{"formula": "Pt8V", "sg": "I4/mmm", "xc": "DFT (r2SCAN)", "volume [Å³ per atom]": 15}
{"formula": "In23BeAg7CaAs16Se16", "sg": "P1", "xc": "HSEsol", "net moment [μB per atom]": 0.0}
{"formula": "Ti2Si3Se", "sg": "Cmcm", "xc": "r2SCAN+rVV10", "shear modulus [GPa]": 97, "Young's modulus [GPa]": 230}
{"formula": "Li2MgNi3O8", "sg": "P63mc", "xc": "hybrid DFT (HSE06)", "calculated least direct gap [eV]": 2.75}
{"formula": "BeHgTe2", "sg": "P42/m", "case": "interstitial H", "xc": "r2SCAN+rVV10, against HSE06's band edges", "defect's deepest level, from the nearer band edge [eV]": 0.72, "defect's donor level, below the conduction-band bottom [eV]": 1.36, "defect's acceptor level, above the valence-band top [eV]": 0.72}
{"formula": "Cu5Sc3", "sg": "P4/mmm", "xc": "DFT (r2SCAN)", "shear modulus [GPa]": 42, "Young's modulus [GPa]": 110}
{"formula": "YHoLi2Te4", "sg": "P-3m1", "xc": "the study of doping limits (r2SCAN+rVV10, against HSE06's band edges)", "n-type doping limit below the conduction-band bottom [eV]": -0.54, "p-type doping limit above the valence-band top [eV]": 0.01}
{"formula": "wurtzite beryllium oxide", "xc": "DFT (r2SCAN)", "net moment [μB per atom]": 0.0}
{"formula": "Mo3Nb2S8Cl2", "sg": "R3m", "xc": "HSE06+D3", "volume [Å³ per atom]": 17}
{"formula": "Ir2Hf2Y", "sg": "I4/mmm", "case": "(102) slab", "xc": "DFT (r2SCAN)", "surface energy [J/m²]": 1.8}
{"formula": "PtGe3O8", "sg": "C2/c", "xc": "an optimally tuned hybrid with spin-orbit coupling", "calculated band gap [eV]": 4.2}
{"formula": "AlGaLi2O4", "sg": "P2/m", "xc": "DFT (r2SCAN)", "net moment [μB per atom]": 0.0}
{"formula": "AlFe2W8", "sg": "Cmmm", "xc": "DFT (r2SCAN)", "surface energy of the lowest termination of the easiest face [J/m²]": 1.79, "work function of the lowest termination of the easiest face [eV]": 4.43, "share of Al in the easiest face as seen from above [%]": 54}
{"formula": "KCa7GaSn6Te7O42", "sg": "P1", "xc": "r2SCAN+rVV10", "energy of formation [eV per atom]": -2.0}
{"formula": "HfPdF8", "sg": "C2/c", "xc": "hybrid DFT (HSE06)", "calculated band gap [eV]": 3.6}
{"formula": "Be2HgTe3", "sg": "Cc", "xc": "r2SCAN+rVV10", "energy of formation [eV per atom]": -0.3}
{"formula": "SrLi2Br4", "sg": "Imma", "case": "(101) slab", "xc": "DFT (r2SCAN)", "surface energy [J/m²]": 0.1}
{"formula": "Sc13N15", "sg": "I4mm", "xc": "DFT (r2SCAN)", "calculated band gap [eV]": 0.3}
{"formula": "Sc2Co3Si3O12", "sg": "Ia-3d", "xc": "r2SCAN+U", "energy of formation [eV per atom]": -2.7}
{"formula": "Sr2Ce2O5", "sg": "Cmcm", "xc": "DFT (r2SCAN)", "volume [Å³ per atom]": 17}
{"formula": "In2TeS", "sg": "R3m", "xc": "DFT (r2SCAN)", "shear modulus [GPa]": 11, "Young's modulus [GPa]": 28}
{"formula": "PbAs2O6", "sg": "P63/mcm", "xc": "DFT (r2SCAN)", "bulk modulus [GPa]": 129}
{"formula": "Cs2(N3)I", "sg": "P4/mbm", "case": "C on N's site", "xc": "the study of a defect (r2SCAN+rVV10, along one configuration coordinate)", "room-temperature width of the acceptor's emission band [eV]": 0.47, "defect's Huang-Rhys factor": 19.5}
{"formula": "ordered W0.5Mo0.5O3", "sg": "P21/c", "xc": "r2SCAN+U", "volume [Å³ per atom]": 14}
{"formula": "ZnMg2Rb3As3", "sg": "Cmme", "xc": "HSE06+D3", "calculated least direct gap [eV]": 1.90, "calculated band gap with spin-orbit coupling [eV]": 1.70, "density [g/cm³]": 4.26, "energy above competing phases [meV/atom]": -3}
{"formula": "ψ-In2Au3", "xc": "DFT (r2SCAN)", "density [g/cm³]": 12.86, "energy above competing phases [meV/atom]": 6, "cohesive energy [eV/atom]": 3.23, "states at Fermi level [per eV per atom]": 0.26}
{"formula": "Si4B6O17", "sg": "C2", "xc": "r2SCAN+rVV10", "net moment [μB per atom]": 0.0}
{"formula": "Zn3Mn2Ta6O20", "sg": "P1", "xc": "r2SCAN+U", "density [g/cm³]": 7.68, "energy above competing phases [meV/atom]": 52}
{"formula": "LiTlBaMgP2O12S", "sg": "P-3", "xc": "r2SCAN+rVV10", "energy of formation [eV per atom]": -2.3}
{"formula": "TiNb2S6", "sg": "P63/mcm", "xc": "r2SCAN+rVV10", "density [g/cm³]": 4.04, "energy above competing phases [meV/atom]": 75, "cohesive energy [eV/atom]": 5.35, "states at Fermi level [per eV per atom]": 0.33}
{"formula": "Ni13Pd4PtIn6N4", "sg": "Pmm2", "xc": "DFT (r2SCAN)", "density [g/cm³]": 10.04, "energy above competing phases [meV/atom]": 57, "cohesive energy [eV/atom]": 4.33, "states at Fermi level [per eV per atom]": 0.41}
{"formula": "Zr9Ce3C8N4", "sg": "Pmm2", "xc": "DFT (r2SCAN)", "volume [Å³ per atom]": 14}